Crystal; Space group; Case; Method; Remark; Result
CoRu₂Sb; No. 225; +3% equibiaxial strain in (111); rVV10; -; "density of states within about 0.2 eV of the Fermi energy 1.067 states/eV per atom; Fermi-surface average of v_F 2.097 10⁵ m/s; electron spin polarization in an energy window around E_F -26.07 %; highest spin magnetic moment among all atomic sites 1.836 μ_B; magneto-crystalline anisotropy energy per atom (positive values indicate an easy axis) -0.067 meV/atom; magnetocrystalline anisotropy energy density (positive for an easy axis) -0.681 MJ/m³"
Mo2IrO6; P-3m1; at 5 GPa; SCAN; not the ground state; "density of states within about 0.2 eV of the Fermi energy 0.175 states/eV per atom; electron spin polarization in an energy window around E_F -18.60 %; highest spin magnetic moment among all atomic sites 1.765 μ_B"